Calculations on the reaction O-H* + O-SnBr3* → (O)2SnBr2* + HBr (later ligand exchange; following O-H* + SnBr4 → O-SnBr3* + HBr; the grafted Sn is bonded to one O and one OH of the surface) on hydroxylated rutile SnO2(110) with 4.7 on-top OH and 4.7 bridging OH per square nanometre (surface cell area 1.29 nm²) with r²SCAN+rVV10 (remark: sensitive to the slab's thickness) yield a length of the new Sn-O bond in the product of 1.96 Å.